Computed values

formula; system; method; remark; molecular ΔE_ads (negative for binding) [eV]
amorphous SiO2 with a methylated surface, used as a model of SiOCH, having 2.8 Si-CH3 and 1.4 OH per square nanometer; "H2 adsorbed on a full inhibitor layer of methanesulfonic acid (bound by MeSO3H + OH* → CH3SO3* + H2O; 0.7 per nm²), A = 1.45 nm² per cell"; optB88-vdW//r2SCAN+rVV10; "r2SCAN+rVV10 missed its lab check on layers' densities and losses; one patch of a glass that a learned potential made; the slab may have a lower form"; -0.14